Computed values

## cubic MgHfRhIr [#216], 193Ir Mössbauer resonance
r²SCAN results
Ir isomer shift relative to Ir metal: 0.72 mm/s
electric quadrupole splitting at the iridium nucleus: 0.00 mm/s

## orthorhombic Na3Pt9B5 [#63]
r²SCAN results
Pt 5d orbital occupancy per atom: 8.9
normalized first moment of the occupied Pt 5d projected density of states about E_F: -4.10 eV
B 2p orbital occupancy per atom: 2.6
normalized first moment of the occupied B 2p projected density of states about E_F: -5.23 eV

## Fe3(P2O7)2 [P1]
HSE results
calculated direct gap E_g^dir: 1.59 eV

## monoclinic C8H5LiO4 [#14]
r²SCAN+rVV10 results
average QTAIM atomic volume of Li: 3.1 Å3
average QTAIM atomic volume of H: 4.9 Å3
average QTAIM atomic volume of C: 9.1 Å3
average QTAIM atomic volume of O: 16.4 Å3